Simulation summary

## S substituting for Si at the Σ9 (221)[1-10] symmetric tilt grain boundary in fluorite CoSi2, 2.36 solute atoms per nm²
DFT (r2SCAN) results
shortest S-Co distance: 2.14 Å
shortest S-Si distance: 2.22 Å
Bader charge of the S solute: -0.92 e
expansion normal to the boundary, relative to the clean one: 0.01 Å